Computed values

K2BrCl (R-3m) was studied in r2SCAN+rVV10, where its formation energy from the elements equals -2.13 eV per atom.
Within r²SCAN, tetragonal Zn2Ag9Ba (I41/amd, No. 141) is found to have a formation energy from the elements of -0.10 eV per atom.
CrGeTe3 (R-3) was studied in r2SCAN+rVV10, where its formation energy from the elements equals -0.30 eV per atom.
orthorhombic Hf2MgN3 (Pnma, No. 62) was studied in r²SCAN, where its formation energy from the elements equals -1.77 eV per atom.
GeMo2O8 (P2/c) was studied in HSE, where its formation energy from the elements equals -1.72 eV per atom.
rhombohedral Ti11B24As (R-3m, No. 166) was studied in r²SCAN, where its formation energy from the elements equals -0.89 eV per atom.
Within r²SCAN, monoclinic TaHfCO (P21/m, No. 11) (non-spin-polarized) is found to have a formation energy from the elements of -1.54 eV per atom.
triclinic TiGa11Se30 (P1, No. 1) was studied in r2SCAN+rVV10, where its formation energy from the elements equals -0.49 eV per atom.
KAg23S8F8 (P1) was studied in r²SCAN, where its formation energy from the elements equals -0.63 eV per atom.
Within r2SCAN+rVV10, tetragonal GaCs2F5 (P4/mmm, No. 123) is found to have a formation energy from the elements of -3.10 eV per atom.
orthorhombic CdMgSeS (Pna21, No. 33) was studied in r²SCAN, where its formation energy from the elements equals -1.17 eV per atom.
orthorhombic Nb4Ta5 (Fmmm, No. 69) was studied in r²SCAN, where its formation energy from the elements equals 0.00 eV per atom.
Within r²SCAN, hexagonal Ta16C8SbAs7 (P-6m2, No. 187) is found to have a formation energy from the elements of -0.61 eV per atom.
Within r2SCAN+U, triclinic V16Mg3BiO36 (P1, No. 1) is found to have a formation energy from the elements of -2.44 eV per atom.
hexagonal Tl3CO3F (P63/m, No. 176) was studied in r2SCAN+rVV10, where its formation energy from the elements equals -1.40 eV per atom.
Within r²SCAN, Co3Al (Fm-3m) is found to have a formation energy from the elements of -0.23 eV per atom.
orthorhombic Cu5As2 (Ibam, No. 72) was studied in r²SCAN, where its formation energy from the elements equals 0.05 eV per atom.
Within HSE, tetragonal AlCu2BS4 (I-4, No. 82) is found to have a formation energy from the elements of -0.71 eV per atom.
Within r2SCAN+rVV10, monoclinic KFeC6O6N3·4H2O (P2/c, No. 13) is found to have a formation energy from the elements of -0.95 eV per atom.
Within r2SCANh, cubic Al2Zr3N (P4132, No. 213) is found to have a formation energy from the elements of -0.99 eV per atom.
Within r²SCAN, rhombohedral Th2SbP (R-3m, No. 166) is found to have a formation energy from the elements of -1.43 eV per atom.
monoclinic SnGeO4 (P21/c, No. 14) was studied in r2SCANh, where its formation energy from the elements equals -1.81 eV per atom.
monoclinic Au2La5 (C2/c, No. 15) was studied in r²SCAN, where its formation energy from the elements equals -0.52 eV per atom.
Within r²SCAN, SnNbS2 (P63/mmc) is found to have a formation energy from the elements of -0.98 eV per atom.
orthorhombic Ca2Sr2NF5 (Immm, No. 71) was studied in HSE, where its formation energy from the elements equals -3.21 eV per atom.
Within r²SCAN, orthorhombic GaFeU (Amm2, No. 38) is found to have a formation energy from the elements of -0.14 eV per atom.
Within r2SCAN+rVV10, K2Pt3Te4 (Fmmm) is found to have a formation energy from the elements of -0.63 eV per atom.
orthorhombic AlLa3C3 (Pnma, No. 62) was studied in r2SCAN+D4, where its formation energy from the elements equals -0.20 eV per atom.
rhombohedral CrHo3O6 (R-3, No. 148) was studied in r2SCAN+rVV10, where its formation energy from the elements equals -3.61 eV per atom.
cubic SnIn4Se4 (Pa-3, No. 205) was studied in r2SCAN+rVV10, where its formation energy from the elements equals -0.60 eV per atom.
tetragonal MnEuSrO4 (I4mm, No. 107) was studied in r²SCAN, where its formation energy from the elements equals -2.86 eV per atom.
Within r2SCAN+rVV10, tetragonal SnIn2Te (I-42d, No. 122) is found to have a formation energy from the elements of -0.20 eV per atom.